crystal, symmetry, system, method, remark, result
full-Heusler Ba2AuSb, -, -, HSE06, -, calculated Eg^dir 1.355 eV
Li2CdCl2Br2, Cmmm, -, MS1, -, calculated VBM–CBM gap 3.76 eV
AgCuIn2Te4, I-42m, -, r2SCAN, without LO-TO splitting, highest phonon wavenumber at q = 0 (without LO–TO splitting) 175 cm⁻¹
AgPdH3, P63/mmc, at the lattice parameters of KPdH3, MGGAC, -, calculated VBM–CBM gap 0.00 eV
eta-Hf3N2, -, -, PBEsol, without LO-TO splitting, highest phonon wavenumber at q = 0 (without LO–TO splitting) 507 cm⁻¹
GaBiIn2S6, Cm, -, MACE-MPA-0+D3(BJ) (machine-learned potential), doubtful: the cell and its end members may not have kept one structure, mixing enthalpy with respect to Cmc21 BiInS3 and Cmc21 GaInS3 72.06 meV/atom
OsO4, I-42m, under an applied pressure of 4 GPa, DD-r²SCANH, -, calculated Eg^dir 5.934 eV
CdAlBiS, R3m, -, PBEsol, -, C44 16.21 GPa; Poisson's ratio (Voigt–Reuss–Hill average) 0.325; longitudinal wave speed cL in a polycrystal 3.618 km/s; transverse wave speed cT in a polycrystalline solid 1.842 km/s; Debye temperature (elastic) 201.9 K
Ca6Cu2AuBi3, Immm, -, PBEsol, without LO-TO splitting, highest phonon wavenumber at q = 0 (without LO–TO splitting) 195 cm⁻¹
NbAuAl, I4mm, -, OFR2, -, density of states within about 0.2 eV of the Fermi energy 0.578 states/eV per atom; average Fermi velocity 3.716 10⁵ m/s; total energy with respect to the P63/mmc structure -9.07 meV/atom
Mg2ZnO3, I4/mmm, uniaxial strain ∥ [110]: +1.2%, PET-MAD-S 1.6 (machine-learned potential), -, volume per atom 9.5 A^3/atom
CdZn6S7, R3m, +3.6% shear deformation between [11-20] and [0001], HSE06, -, calculated Eg^dir 2.740 eV; E_strained − E_unstrained 2.235 meV/atom; shear component of the stress tensor 0.959 GPa
LiMgPtP, F-43m, -, r2SCAN, -, volume per atom 14.2 A^3/atom
Sn2ZrTiS4Se4, C2/m, -, optB88-vdW, -, E_form -0.85 eV atom⁻¹
Mg3SnTe4, R-3m, -, HSEsol, -, calculated VBM–CBM gap 0.23 eV
Lu, P63/mmc, "+3% biaxial strain in the (11-20) plane, other dimensions held", HSE06, -, density of states within about 0.2 eV of the Fermi energy 1.651 states/eV per atom; average Fermi velocity 3.049 10⁵ m/s; E_strained − E_unstrained 15.01 meV/atom; avg. in-plane stress (+ = tension) 2.491 GPa